Task: estimate the r²SCAN+rVV10 result for the reaction C3H8(g) → CH(CH3)2* + H* (dissociative adsorption; CH(CH3)2 goes to the In atom and H to the N atom) at two bonded surface atoms (bare In and bare N) on clean InN (101̄0) (slab model with a 1.61 nm² lateral cell).
Answer: C-In bond length of the newly formed bond in the product 2.19 angstrom and H-N bond length of the newly formed bond in the product 1.02 angstrom